Calculated properties

Within r²SCAN+rVV10 shifted to the HSE06 gap, monoclinic C$_{3}$H$_{2}$K$_{2}$O$_{5}$ (P2$_{1}$/c, #14) is found to have an a-axis refractive index at 589 nm of 1.53, a refractive index along the b axis at 589 nm of 1.56 and a n(589 nm, E ⊥ ab) of 1.59.